GeSi2C2Sn [Imm2, No. 44] | PBE (remark: doubtful: it includes the strain energy of another functional's geometry) | energy of formation: 0.2 eV/atom